| Formula | Space group | System | Theory | Remark | Result |
|---|---|---|---|---|---|
| ordered Cd0.5Zn0.5Te | R3m | - | GGA-PBEsol | - | computed minimum vertical band gap 0.532 eV |
| ordered In0.6Ga0.4P0.8As0.2 | R3m | -0.75% uniaxial strain along [0001] | SevenNet-0 (machine-learned potential) | - | E_strain 0.335 meV per atom; uniaxial tensile stress (negative in compression) -0.582 GPa |
| ordered MnP0.5As0.5 | Pmc2_1 | -1.5% biaxial strain in the (001) plane | GGA-PBE | - | net magnetic moment μ 0.8 μ_B/atom |
| S2Se2TaW | P-6m2 | +1.5% biaxial strain in the (0001) plane | r2SCAN+D3(BJ) | - | ε⊥ (normal to the (0001) plane) -0.472 % |
| ordered CaSe0.25Te0.75 | P-4m2 | - | GGA-PBEsol | - | average volume per atom 36 Å3/atom |
| CeGeO4 | I4_1/a | - | GGA-PBEsol | - | ΔEf -2.6 eV per atom |
| FeNbS4 | P-6m2 | +1.5% biaxial strain in the (0001) plane | vdW-DF2 | - | computed band gap Eg 0.0 eV |
| CPbSiSn | P3m1 | - | rev-vdW-DF2 | - | average volume per atom 21 Å3/atom |
| ordered In0.5Al0.5As0.5P0.5 | Pmm2 | - | GW (G₀W₀@PBE) | - | computed minimum vertical band gap 1.677 eV |
| SnGeO4 | Pmn21 | - | GLLB-SC | - | average electron effective mass 0.23 m₀ |
| cubic BiO3Rb | - | on the lattice of CsBiO3 | GGA-PBEsol | - | average nearest-neighbour interatomic distance 2.351 Å; average nearest-neighbor distance at the 12-coordinate Rb site 3.070 Å |
| C2CsLuO6 | C2/c | at 5 GPa | PBE+D3(BJ) | - | average electron effective mass 1.34 m₀ |
| CN4Ta2Zr3 | Amm2 | - | GGA-PBEsol | - | average volume per atom 12 Å3/atom |
| B1 LaSe | - | at 6 GPa | GGA-PBE | without LO-TO splitting | highest phonon wavenumber at q = 0 (without LO–TO splitting) 201 cm⁻¹ |
| YRu2Si2 | I4/mmm | - | GGA-PBE | - | average volume per atom 17 Å3/atom |
| ordered BaZr0.5Ti0.5O3 | P4/mmm | - | DFT-LDA | - | average volume per atom 13 Å3/atom |